| crystal | space group | system | functional | remark | result |
|---|---|---|---|---|---|
| marcasite-type RuSb2 | - | Sb(Ru)⁰ center, Sb-rich chemical potentials, 24 atoms per supercell, biaxial ε∥ = -2.4% in (001) | MACE-MPA-0 (machine-learned potential) | - | defect formation energy 2.14 eV |
| AlSnN2Br | I-4m2 | (100) surface, 7.4 Å film | DFT-r2SCAN | - | vacuum work function 5.28 eV |
| Fe6PtPd | P4/mmm | neutral Fe vacancy (site 2 of 2), 32-atom cell | DFT-PBEsol | - | mean radial displacement of the defect's first coordination shell (positive outward) -0.041 angstrom; maximum host-atom displacement Δr_max 0.103 angstrom |
| ZnSnAsSb | R3m | neutral As vacancy, 28-atom cell, from the pure elements | DFT-PBE | doubtful: it includes the strain energy of another functional's geometry | defect formation energy 1.18 eV |